Computed values

crystal & system & method & remark & computed mean energy of the majority-spin Bi s level in the gap (above the valence band edge) [eV] & computed bottom of the majority-spin Bi s level in the gap (above the valence band edge) [eV] & computed top of the majority-spin Bi s level in the gap (above the valence band edge) [eV] & filling of the majority-spin Bi s level in the gap [%] & share on Bi of the majority-spin Bi s level in the gap [%] \\
\hline
SnO2:Bi (P42/mnm, 6.25% of the Sn sublattice, [Bi] = 1.7×10²¹ cm⁻³) & regularly spaced neutral dopants, constrained to the pristine r2SCAN cell, no SO coupling & TASK on r2SCAN geometries & not checked against measurements; its carriers are neither clearly free nor bound & 1.64 & 1.22 & 1.76 & 98 & 32 \\
Bi-doped SnO2 (P42/mnm, 2.08% of Sn sites substituted, 5.7×10²⁰ cm⁻³) & regularly spaced neutral dopants, constrained to the pristine r2SCAN cell, no SO coupling & LAK on r2SCAN geometries & not checked against measurements & 1.41 & 1.26 & 1.44 & 100 & 31 \\
SnO2:Bi (P42/mnm, 4.17% of the Sn sublattice, [Bi] = 1.1×10²¹ cm⁻³) & regularly spaced neutral dopants, constrained to the pristine r2SCAN cell, no SO coupling & HSE06 on r2SCAN geometries & not checked against measurements & 1.84 & 1.71 & 1.93 & 100 & 33 \\
4H-SiC (P63mc) with Bi on 1.56% of the Si sites (7.6×10²⁰ cm⁻³) & periodic array of neutral dopants, site beside 4 C (quasi-cubic), at the undoped r2SCAN lattice, site symmetry 3m, no spin-orbit coupling & LAK on r2SCAN geometries & not checked against measurements; another form is close in energy, and other methods may prefer it & 2.78 & 2.42 & 2.97 & 76 & 31 \\